## RhCu5 in R32
DFT (PBEsol) results
ΔEf: 0.0 eV/atom

## Sr2SnS3 in C2/c
rev-vdW-DF2 results
remark: doubtful: it includes the strain energy of another functional's geometry
ΔEf: -1.7 eV/atom

## Zr2SiAsTe2 in P-4m2
r2SCAN+D3(BJ) results
ΔEf: -1.0 eV/atom

## K2AcScSe4 in P2/m
r2SCAN meta-GGA results
ΔEf: -1.9 eV/atom

## PdV in Pm-3m
vdW-DF2 results
ΔEf: 0.0 eV/atom

## Ti3Mg2 in R-3m
TM results
ΔEf: 0.2 eV/atom

## Au3InSnBi in R3
HSE06 hybrid DFT results
ΔEf: 0.0 eV/atom

## CdBe5S5Se in P3m1
HSE06 hybrid DFT results
ΔEf: -1.0 eV/atom

## YCuS2 in P3m1
SCAN results
remark: doubtful: it includes the strain energy of another functional's geometry
ΔEf: -1.6 eV/atom

## SnO2 in I4/m
r2SCAN+rVV10 results
remark: doubtful: it includes the strain energy of another functional's geometry
ΔEf: -1.8 eV/atom
measured: SnO2 (cassiterite, P42/mnm): formation enthalpy = -581 kJ/mol (298 K)

## Sc2TeSe in R3m
r2SCAN meta-GGA results
ΔEf: -1.6 eV/atom

## Hf2TiRu3Fe3Si3 in Imm2
DFT (PBEsol) results
ΔEf: -0.7 eV/atom

## Sc2InAl2N5 in R-3m
PET-OMAD-S (machine-learned potential) results
ΔEf: -1.3 eV/atom

## Ba10InGa in I4/mmm
HSE06 hybrid DFT results
ΔEf: -0.1 eV/atom

## Zn5SSe3Te in Imm2
DFT (PBEsol) results
ΔEf: -0.6 eV/atom

## Cd2MnICl5 in Cm
rVV10 results
ΔEf: -1.2 eV/atom

## CuAgHgGeSe3Te in P1
r2SCAN+SOC results
remark: doubtful: it includes the strain energy of another functional's geometry
ΔEf: -0.2 eV/atom

## Pb2GeSn in R-3m
HSE06 hybrid DFT results
ΔEf: 0.2 eV/atom

## Ti3Co6Ni2Pt in C2/m
MACE-MPA-0 (machine-learned potential) results
ΔEf: -0.4 eV/atom

## Ti2WZn in Fm-3m
vdW-DF2 results
ΔEf: -0.1 eV/atom

## Pb2SnSiAs4 in I-4
PET-OMAD-S (machine-learned potential) results
ΔEf: 0.1 eV/atom

## hollandite TiO2 in I4/m
HSE06 hybrid DFT results
remark: doubtful: it includes the strain energy of another functional's geometry
ΔEf: -3.2 eV/atom
measured: TiO2 (rutile, P42/mnm): formation enthalpy = -945 kJ/mol (298 K)

## RuPdAl2 in Fm-3m
SevenNet-l3i5 (machine-learned potential) results
ΔEf: -0.8 eV/atom

## LuAlTa2O8 in Imm2
DFT (PBEsol) results
ΔEf: -3.1 eV/atom